DFT results

r²SCAN run on h-BN (P63/mmc, hexagonal), complex of a nitrogen-on-boron antisite and oxygen at the nitrogen position (N_B–O_N), at the measured lattice, charge -1, Cs symmetry, atom: the defect's O, with 2 B as neighbours finished: bond angle B-O-B = 123 degrees